compound & symmetry & method & remark & enthalpy of formation [eV/atom] & expt. \\
\hline
MoNb$_2$ & I4/mmm, No. 139 & MS-B86bl & doubtful: it includes the strain energy of another functional's geometry & -0.1 & - \\
Fe3Co2Ni3 & P3m1 & HSE & doubtful: the cell isn't fully relaxed & 0.0 & - \\
CaRhSi & P4/nmm & r²SCAN & - & -0.9 & - \\
CdS & R3m & SevenNet-0 (machine-learned potential) & - & -0.6 & CdS (P63mc): formation enthalpy = -144 kJ/mol (298 K) \\
AuNi$_3$Sn$_6$ & R$\bar{3}$m, No. 166 & r²SCAN & - & -0.2 & - \\
Nb$_3$Si$_2$ & P4/mbm, No. 127 & OFR2 & doubtful: it includes the strain energy of another functional's geometry & -0.7 & - \\
Cl$_2$PtTe & P$\bar{1}$, No. 2 & SCAN+rVV10 & - & -0.7 & - \\
Ba$_6$Ni$_5$O$_{15}$ & R32, No. 155 & AM05 & doubtful: it includes the strain energy of another functional's geometry & -1.9 & - \\
BaNb$_2$O$_8$Pb$_2$ & R3m, No. 160 & r²SCAN & - & -2.5 & - \\
Ga$_4$MoRh$_5$ & P4/mmm, No. 123 & HSE & doubtful: it includes the strain energy of another functional's geometry & -0.8 & - \\
Sn4Cd5PbSe2Te8 & Amm2 & PET-OMAD-S (machine-learned potential) & - & -0.3 & - \\
Sn$_2$YZn$_2$ & Cmcm, No. 63 & optPBE-vdW & doubtful: it includes the strain energy of another functional's geometry & -0.3 & - \\
cobalt platinum nickel silicide (CoPtNiSi3) & R3m & r²SCAN & - & -0.3 & - \\
Au$_2$LaPt$_2$ & Immm, No. 71 & optB88-vdW & doubtful: it includes the strain energy of another functional's geometry & -0.6 & - \\
As$_5$B$_4$In$_4$P$_2$Sb & I$\bar{4}$2m, No. 121 & PET-OMAD-S (machine-learned potential) & - & 0.1 & - \\
Au$_4$Ti$_3$ & I4/mmm, No. 139 & HSE & doubtful: it includes the strain energy of another functional's geometry & -0.4 & - \\
BiK$_2$LaSe$_4$ & P2/m, No. 10 & HSE & - & -1.4 & - \\
BrI$_3$K$_2$Te & Fmm2, No. 42 & r²SCAN & - & -1.2 & - \\
AsBiP$_4$Y$_6$ & C2/m, No. 12 & r²SCAN & - & -1.7 & - \\
C$_2$S$_5$SeTl$_4$ & C2, No. 5 & mBEEF & doubtful: it includes the strain energy of another functional's geometry & -0.1 & - \\
CdHgMgS$_4$Zn & I$\bar{4}$, No. 82 & GGA-PBEsol & - & -0.7 & - \\
Mn$_6$Mo$_2$Si$_3$W & C2/m, No. 12 & HSE & - & 0.5 & - \\
Ag$_3$CuHg$_2$S$_8$Si$_2$ & P1, No. 1 & r²SCAN & - & -0.4 & - \\
Fe$_{13}$In$_3$ & Amm2, No. 38 & GGA-PBEsol & - & 0.1 & - \\
N$_5$Zr$_4$ & C2/m, No. 12 & r²SCAN & - & -1.9 & - \\
Lu$_2$S$_2$Te & Immm, No. 71 & r2SCAN+D3(BJ)-ATM+SOC & doubtful: it includes the strain energy of another functional's geometry & -2.1 & - \\
Ti2AlO5 & Cmcm & HSE & doubtful: it includes the strain energy of another functional's geometry & -3.1 & - \\
CuPt$_5$ & C2/m, No. 12 & MS1 & doubtful: it includes the strain energy of another functional's geometry & -0.1 & - \\
Cd$_4$SeTe$_4$Zn & Cm, No. 8 & r²SCAN & - & -0.6 & - \\
FeGa$_6$Ni & Pmn2$_1$, No. 31 & HSE & doubtful: it includes the strain energy of another functional's geometry & -0.1 & - \\
IrO$_6$Sc$_2$ & P4$_2$/mnm, No. 136 & LDA & doubtful: it includes the strain energy of another functional's geometry & -2.6 & - \\
AlCaSi & I4$_1$md, No. 109 & r2SCAN+D3(BJ) & doubtful: it includes the strain energy of another functional's geometry & -0.4 & - \\